Compound; Space group; Method; Mean bond length between the Pt site and its 4 nearest neighbours [Å]
monoclinic PtSnSe3; C2/m, monoclinic; r2SCAN+rVV10; 2.462